Simulation summary

We ran DFT (r2SCAN) on Sr3Lu2O6 (space group C2/m) and found that its average volume per atom is 16.2 Å^3/atom.
We ran DFT (r2SCAN) on Mn2Au3Si (space group Fd-3m) and found that its ΔH_f is -0.07 eV atom⁻¹.
When GaZr3N5 (gallium zirconium nitride) (space group Pbam, orthorhombic) is calculated with DFT (r2SCAN), the calculated minimum direct energy gap is 1.37 eV.
When the (100) surface of Ta3Ge (space group P42/n) is calculated with DFT (r2SCAN), the surface energy per unit area is 2.64 J m-2.
When InAlSi2S6 (space group P1) is calculated with hybrid DFT (HSE06), the calculated band-gap energy is 3.85 eV.
When Te2S5 (space group P4_2/nmc, tetragonal) is calculated with r²SCAN+rVV10, the average volume per atom is 23.1 Å^3/atom.
We ran DFT (r2SCAN) on Zr4Os8Si3B (space group Pm-3m, cubic) and found that its total magnetic moment per atom is 0.00 μB per atom.
When Cd2BeO3 (cadmium beryllium oxide) (space group C2/c, monoclinic) is calculated with DFT (r2SCAN), the crystallographic density D_x is 6.17 g/cm3, the energy above the convex hull of competing phases is 127 meV atom⁻¹ and the cohesive energy (E_coh) is 4.11 eV atom⁻¹.
We ran DFT (r2SCAN) on FeTa3O6F6 (space group P-1, triclinic) and found that its crystallographic density D_x is 5.86 g/cm3 and its cohesive energy (E_coh) is 6.27 eV atom⁻¹.
When cubic Laves phase CeNi2 is calculated with DFT (r2SCAN), the modulus of elasticity in shear is 44 GPa and the Young's modulus is 119 GPa.
When Si3O6I (space group R-3m, rhombohedral) is calculated with G0W0@HSE06, the minimum direct G0W0 band gap (HSE06 starting point) is 5.33 eV and the minimum direct gap minus fundamental gap (G0W0 on HSE06) is 0.00 eV.
When Mn3C (manganese carbide) (space group Pnma, orthorhombic) is calculated with DFT (r2SCAN), the K_0 is 116 GPa.
We ran DFT (r2SCAN) on the (1 0 0) face of Fe-Pd-Cu-Al compound Fe2Pd3CuAl6 (space group P4/mmm, tetragonal) and found that its surface energy per unit area is 1.53 J m-2.
We ran DFT (r2SCAN) on Ti2RuO6 (space group P42/mnm) and found that its crystallographic density D_x is 5.13 g/cm3, its energy above the convex hull of competing phases is 58 meV atom⁻¹ and its cohesive energy (E_coh) is 6.19 eV atom⁻¹.
When Ni2Pd7Sb (nickel palladium antimonide) (space group C2/m, monoclinic) is calculated with DFT (r2SCAN), the ΔH_f is -0.14 eV atom⁻¹.
When BaTi4Cu2 (space group P4/mmm) is calculated with DFT (r2SCAN), the average volume per atom is 22.1 Å^3/atom.
We ran r²SCAN+rVV10 on ZnIn2SnO6 (zinc indium tin oxide) (space group Ibca, orthorhombic) and found that its ΔH_f is -1.84 eV atom⁻¹.
When Zn3TeO6 (space group R3, rhombohedral) is calculated with DFT (r2SCAN), the ΔH_f is -1.44 eV atom⁻¹.
We ran r²SCAN+DMFT at 600 K with a fixed double counting on the Ti-Fe-Zn compound Ti4Fe3Zn5 (space group P-6m2, hexagonal) (double counting: fixed, bands: r2scan, kelvin: 600) and found that its DMFT magnetic-ion character of the band-edge states (lesser of the two edge values, 0 if there is no gap or a broad band defines it) is 0.00 %.
We ran r²SCAN+rVV10 on IrO(NO3)2 (space group P1, triclinic) and found that its average volume per atom is 14.2 Å^3/atom.
We ran r²SCAN+rVV10 on the (123) surface of Mg2SiSe4 (space group I-4) and found that its surface energy per unit area is 0.70 J m-2.
We ran DFT (r2SCAN) on the (0 1 0) face of CuSi2N3 (space group Imm2, orthorhombic) and found that its ionization potential (IP) is 5.18 eV.
We ran r²SCAN+U on Co2VO5 (cobalt vanadium oxide) (space group C2/m, monoclinic) and found that its max. atomic moment is 2.54 μB, its net magnetization is 0.00 T and its E(lowest non-FM order) − E(FM) is -26 meV per magnetic atom.
We ran r²SCAN+rVV10 on C3S2 (space group Cmce) and found that its crystallographic density D_x is 1.62 g/cm3, its energy above the convex hull of competing phases is 661 meV atom⁻¹ and its cohesive energy (E_coh) is 5.20 eV atom⁻¹.